Calculated properties

Crystal & Space group & Theory & Remark & Highest spin magnetic moment among all atomic sites [μB] \\
\hline
FeCdMgF6 & C2/c & r2SCAN & - & 3.700 \\
NiCu2Se3 & P-6m2 & HSE06 & - & 1.399 \\
ZnPdFe2 & P4/mmm & r2SCAN & not the ground state & 3.067 \\
PbNi3Cs2F12 & R-3m & PBE+U & - & 1.840 \\